Calculated properties

Mo self-diffusion along the coincidence interface of Mo(110) with TiN(001) (12:10 surface unit cells, twist angle 26.2°, in-plane strain in TiN of -1.9% and -4.1%) was studied in PBEsol (remark: the same calculation in r2SCAN missed its lab check; an idealized interface), where its migration activation energy of Mo monovacancies along [1̄11] equals 1.06 eV, its migration activation energy of Mo monovacancies along [11̄2] equals 1.57 eV, its Mo self-interstitial migration energy along [1̄11] equals 1.06 eV and its Mo self-interstitial migration energy along [11̄2] equals 1.06 eV.